Computed values

Crystal, System, Theory, Remark, Solute segregation energy from its most stable site in bulk Mo to the most favourable segregation site (negative for exothermic segregation) [eV]
Sc at the Σ9 (221)[1-10] symmetric tilt grain boundary in bcc Mo, 1.12 solute atoms per nm², RPBE, the same calculation in r2SCAN missed its lab check, -1.25